{"formula": "NiGaO3", "sg": "P63/mmc", "case": "-0.5% biaxial strain in the (11-20) plane", "xc": "HSE06 hybrid DFT", "remark": "doubtful", "calculated band gap [eV]": 0.97}
{"formula": "ZnPtHfMg", "sg": "F-43m", "case": "under biaxial strain of -1.5% in the (001) plane", "xc": "HSE12s", "calculated band gap [eV]": 0.00}
{"formula": "BiAg2NaBrCl5", "sg": "P1", "xc": "r²SCAN+rVV10", "calculated band gap [eV]": 2.99}
{"formula": "Al2Ga2AsP3", "sg": "P3m1", "xc": "rev-vdW-DF2", "calculated band gap [eV]": 1.18}
{"formula": "Mg2BaAs2", "sg": "I4/mmm", "case": "at the lattice parameters of BaMg2P2", "xc": "DFT-LDA", "calculated band gap [eV]": 0.22}
{"formula": "Nb3Zr4", "sg": "I4/mmm", "xc": "r2SCAN meta-GGA", "calculated band gap [eV]": 0.00}
{"formula": "Sn3Ge3Pb2", "sg": "R3m", "xc": "HSE06 hybrid DFT", "calculated band gap [eV]": 0.00}
{"formula": "Ni2ZrMg", "sg": "Fm-3m", "case": "[001], [110] shear strain component = +0.75%", "xc": "r²SCAN+rVV10", "calculated band gap [eV]": 0.00}
{"formula": "GaScZnSe3Te", "sg": "P1", "xc": "HISS", "calculated band gap [eV]": 2.82}
{"formula": "MgIr2Ga", "sg": "P4/mmm", "case": "+1.5% biaxial strain in the (100) plane", "xc": "HSE06 hybrid DFT", "calculated band gap [eV]": 0.00}
{"formula": "potassium azide", "sg": "R-3m", "xc": "DFT-LDA", "calculated band gap [eV]": 4.19}
{"formula": "Ga3PtSr", "sg": "I4mm", "case": "under 5 GPa pressure", "xc": "DFT (PBEsol)", "calculated band gap [eV]": 0.00}